monoclinic SnPd2Ca8 (space group No. 12) was studied in r²SCAN, where its Ca 3d projected DOS at the Fermi level (states/eV per Ca atom) equals 0.40, its Pd 4d projected DOS at the Fermi level (states/eV per Pd atom) equals 0.058, its Sn 5s projected DOS at the Fermi level (states/eV per Sn atom) equals 0.015 and its Sn 5p projected DOS at the Fermi level (states/eV per Sn atom) equals 0.29.